Computed values

Task: estimate the PET-OMat-S (machine-learned potential) result for Cu3Au-type TiPt₃ (-1% strain applied along the [111] axis).
Answer: frequency of the lowest Γ-point optical mode (negative values denote imaginary frequencies) 100.3 1/cm

Task: estimate the PET-OMat-S (machine-learned potential) result for tetragonal Cu₄MnSe₄ (I4̄2m) (under an applied pressure of 8 GPa).
Answer: frequency of the lowest Γ-point optical mode (negative values denote imaginary frequencies) 49.42 1/cm

Task: estimate the PET-OMat-S (machine-learned potential) result for hexagonal PdSn (P6₃/mmc).
Answer: frequency of the lowest Γ-point optical mode (negative values denote imaginary frequencies) 103.7 1/cm

Q: What does GGA-PBEsol give for triclinic Au₂SbAsS₄ (P1) (biaxially strained by -2% in the (010) plane)?
A: The frequency of the lowest Γ-point optical mode (negative values denote imaginary frequencies) is 37.28 1/cm.

Task: estimate the MACE-MPA-0 (machine-learned potential) result for tetragonal MoCr₇ (I4/mmm) (biaxially strained by +2% in the (001) plane).
Answer: frequency of the lowest Γ-point optical mode (negative values denote imaginary frequencies) 149.2 1/cm

Q: What does r²SCAN give for trigonal Cs₂YLuS₄ (P3̄m1) (fixed Cs₂LaLuS₄ cell)?
A: The frequency of the lowest Γ-point optical mode (negative values denote imaginary frequencies) is 35.04 1/cm, the average ε_∞ is 4.488, the orientationally averaged refractive index in the long-wavelength limit is 2.118 and the refractive index difference n_e − n_o is -0.139.

Task: estimate the r²SCAN result for Fr5CuO2Po (P4/mmm) (+1.5% uniaxial strain along [110], other dimensions held).
Answer: frequency of the lowest Γ-point optical mode (negative values denote imaginary frequencies) 25.70 1/cm

Q: What does GGA-PBEsol give for tetragonal AgZn₂GaSe₄ (I4̄2m) (-1.2% strain applied along the [110] axis)?
A: The frequency of the lowest Γ-point optical mode (negative values denote imaginary frequencies) is 44.44 1/cm.

Task: estimate the GGA-PBEsol result for rhombohedral Hf₂ZrN₂ (R3m).
Answer: frequency of the lowest Γ-point optical mode (negative values denote imaginary frequencies) 68.98 1/cm, phonon contribution to the basal-plane electrical resistivity at 300 K 108.3 μΩ·cm, ρ_c (phonon-limited, 300 K) 83.59 μΩ·cm, λ 0.902 and average distance an electron travels between collisions at 300 K 2.194 nm

Task: estimate the PET-MAD-S 1.6 (machine-learned potential) result for monoclinic MgCu₂SiSeTe₃ (Cm) (biaxially strained by +2.25% in the (001) plane).
Answer: frequency of the lowest Γ-point optical mode (negative values denote imaginary frequencies) 55.06 1/cm

Q: What does r²SCAN give for orthorhombic K₂CaH₃F (Immm)?
A: The frequency of the lowest Γ-point optical mode (negative values denote imaginary frequencies) is 71.81 1/cm.

Q: What does GGA-PBEsol give for tetragonal K₅AuI₄ (I4/mmm)?
A: The frequency of the lowest Γ-point optical mode (negative values denote imaginary frequencies) is 15.03 1/cm, the average ε_∞ is 3.135, the orientationally averaged refractive index in the long-wavelength limit is 1.770 and the refractive index difference n_e − n_o is -0.007.